DFT results

RPBE//rev-vdW-DF2 run on Al(CH3CH(CH3)O)(N(CH3)2)2 adsorbed on Al-terminated γ-TiAl(110) (remark: the same calculation in rev-vdW-DF2 missed its lab check) finished: ΔE_ads (negative for stable adsorption) = -1.28 eV, formation energy (reference states: Al(s), CH₄(g), H₂O(g), NH₃(g), H₂(g)) = 5.04 eV
vdW-DF2 run on CF₄ adsorbate on the clean (111) surface of iridium, 0.98 intact molecules per nm² (remark: the same calculation in r2SCAN+rVV10 missed its lab check) finished: binding energy to the surface (negative if bound) = -0.18 eV
vdW-DF2 run on (benzene)(1,3-cyclohexadiene)ruthenium adsorbed on bare W(110), 0.88 intact molecules per nm² (remark: the same calculation in r2SCAN+rVV10 missed its lab check; partly dissociated, with a bond stretched by over 18%) finished: binding energy to the surface (negative if bound) = -0.69 eV
r²SCAN+rVV10//rev-vdW-DF2 run on SiF₂(CH₃)₂ on Mo(110) (remark: the same calculation in rev-vdW-DF2 missed its lab check) finished: ΔE_ads (negative for stable adsorption) = -0.58 eV, ΔEf [CH₄(g)/SiH₄(g)/HF(g)/H₂(g) reference] = -3.05 eV
RPBE//rev-vdW-DF2 run on SiH₃Cl on (110)-oriented tetragonal MoSi₂ with a mixed Mo/Si terminating layer (remark: the same calculation in rev-vdW-DF2 missed its lab check) finished: ΔE_ads (negative for stable adsorption) = -0.71 eV, E_form (ref. SiH₄(g), HCl(g), H₂(g)) = -1.39 eV
RPBE-D3//r²SCAN+rVV10 run on MgCp2 adsorbed on Si(100)-(2×1), with one H on each dimer atom, coverage 0.85 per nm², intact (remark: not checked against measurements) finished: binding energy to the surface (negative if bound) = -0.46 eV
r²SCAN+rVV10 run on Ta(NMe2)5 adsorbed on TiN(111), with a full layer of NH in the places of the next N, coverage 0.68 per nm², intact (remark: not checked against measurements; an idealized termination) finished: binding energy to the surface (negative if bound) = -0.85 eV
RPBE-D3//r²SCAN+rVV10 run on atomic Br adsorbed on fluorinated α-Al2O3(0001), with 15.3 bridging F per nm², at an adsorbate coverage of 0.73 per square nanometre (remark: not checked against measurements) finished: binding energy to the surface (negative if bound) = -0.15 eV, ΔE_ads relative to ½ Br₂(g) = 0.97 eV
rev-vdW-DF2 run on cyclo[CH2CH2CH2CH2CHCH] adsorbed on Si-terminated C54-TiSi2(111) (remark: this method missed its lab check) finished: ΔE_ads (negative for stable adsorption) = -0.84 eV, formation energy (reference species: CH₄(g), H₂(g)) = 4.39 eV
ωB97M-V//r²SCAN+rVV10 run on InMe3 adsorbed on bare rutile TiO2(110), coverage 0.87 per nm², intact (remark: not checked against measurements; depends on the slab's thickness; at best metastable, as a reacted form is lower in r2SCAN+rVV10) finished: binding energy to the surface (negative if bound) = -1.05 eV
ωB97M-V//r²SCAN+rVV10 run on Zr(NMe2)4 adsorbed on a free monolayer of MoS2, 0.72 intact molecules per nm² (remark: not checked against measurements) finished: binding energy to the surface (negative if bound) = -0.94 eV
ωB97M-V//r²SCAN+rVV10 run on SiMe3(OEt) adsorbed on amorphous SiO2 with 2.1 OSiMe3 and 2.1 OH per nm², coverage 0.69 per nm², intact (remark: not checked against measurements; one small patch, and a learned potential made the glass; the surface is metastable, as it has a lower form) finished: binding energy to the surface (negative if bound) = -1.10 eV
RPBE-D3//r²SCAN+rVV10 run on AlMe3 adsorbed on bare monoclinic HfO2(001), 0.95 intact molecules per nm² (remark: not checked against measurements; counts from the monomer, though the vapour can be largely dimers; the surface is metastable, as it has a lower form; at best metastable, as a reacted form is lower in r2SCAN+rVV10) finished: binding energy to the surface (negative if bound) = -1.86 eV
rev-vdW-DF2 run on Al(CH3)Cl2 adsorbed on Ru(0001) (remark: this method missed its lab check; a bond is so stretched that an adsorbate may be little more than its pieces; some starts fell apart, so it may be short-lived) finished: ΔE_ads (negative for stable adsorption) = -2.48 eV, reaction energy to form it from solid aluminum and gaseous CH₄, HCl and H₂ = -4.01 eV
rev-vdW-DF2 run on CO2 adsorbed on Ni/Si-terminated NiSi(111) (remark: this method missed its lab check) finished: ΔE_ads (negative for stable adsorption) = -0.89 eV, E_form (ref. H₂O(g), CH₄(g), H₂(g)) = 1.09 eV
RPBE//rev-vdW-DF2 run on TiBr4 adsorbed on Si-terminated TiSi(210) (axes b < c < a) (remark: the same calculation in rev-vdW-DF2 missed its lab check) finished: ΔE_ads (negative for stable adsorption) = -0.67 eV, formation energy with Ti(s), HBr(g) and H₂(g) as reference states = -5.42 eV
r²SCAN+rVV10 run on Si(OEt)4 adsorbed on hydroxylated hexagonal La2O3(0001), with 10.0 OH per nm², coverage 0.83 per nm², intact (remark: not checked against measurements; one of several forms of this termination; the surface is metastable, as it has a lower form) finished: binding energy to the surface (negative if bound) = -1.63 eV
optB88-vdW//rev-vdW-DF2 run on CuI adsorbed on Al-terminated θ-CuAl2(001) (remark: the same calculation in rev-vdW-DF2 missed its lab check) finished: ΔE_ads (negative for stable adsorption) = -3.18 eV, formation energy with Cu(s), HI(g) and H₂(g) as reference states = -1.60 eV
rev-vdW-DF2 run on O₂ on Cl-precovered Rh(111) (4.0 Cl/nm²), periodic surface cell of 1.01 square nanometres (remark: this method missed its lab check on clean surfaces) finished: ΔE_ads (negative for stable adsorption) = -1.56 eV
RPA@PBEsol//r²SCAN+rVV10 run on SiH₄ on AlN(0001), top Al atoms three-quarters NH₂-terminated and one-quarter NH₃-terminated, 1.00 intact molecules per nm² (remark: not checked against measurements; the slab has an unscreened polarization field) finished: binding energy to the surface (negative if bound) = -0.14 eV
RPBE-D3//r²SCAN+rVV10 run on N₂H₄ on amorphous Si₃N₄ (4.3 NH₂ and 4.3 NH per nm²), 0.86 intact molecules per nm² (remark: not checked against measurements; one small patch, and a learned potential made the glass; the surface is metastable, as it has a lower form) finished: binding energy to the surface (negative if bound) = -0.77 eV
vdW-DF2 run on CdMe2 adsorbed on bare Cu(111), coverage 1.14 per nm², intact (remark: the same calculation in r2SCAN+rVV10 missed its lab check; at best metastable, as a reacted form is lower in r2SCAN+rVV10) finished: binding energy to the surface (negative if bound) = -0.40 eV
RPBE-D3//r²SCAN+rVV10 run on atomic F adsorbed on fluorinated monoclinic ZrO2(001), with 7.5 bridging F per nm², coverage 0.93 per nm² (remark: not checked against measurements) finished: binding energy to the surface (negative if bound) = -1.92 eV, ΔE_ads relative to ½ F₂(g) = -0.94 eV
RPBE-D3//r²SCAN+rVV10 run on (3-aminopropyl)triethoxysilane adsorbed on 4H-SiC(0001), with one OH on each top Si atom, coverage 0.56 per nm², intact (remark: not checked against measurements; an idealized termination) finished: binding energy to the surface (negative if bound) = -1.06 eV